[PBEsol] Zr3BN [R32]: lowest zone-center optical phonon frequency (negative if imaginary) = 118.5 1/cm, basal-plane resistivity due to electron-phonon scattering at 300 K = 109.0 uOhm cm, phonon resistivity ρ_ph parallel to c at T = 300 K = 67.80 uOhm cm, total EPC strength λ = 0.512, electron MFP at 300 K = 2.678 nm
[LDA] ordered In₀.₅Al₀.₅P [P3m1], at 1 GPa: calculated minimum direct band gap = 1.454 eV [measured: In0.5Al0.5P (alloy, F-43m): smallest direct gap 2.61 eV (film, 6e+17 carriers per cm³, p-type cladding layer in laser structure, photoreflectance)]